At the AM05 level, SnGe4Se6 [C2/m, no. 12] (remark: doubtful: it includes the strain energy of another functional's geometry) shows a ΔH_mix relative to Sn5Se6 (C2/m) and Ge5Se6 (C2/m) of 1.878 meV per atom.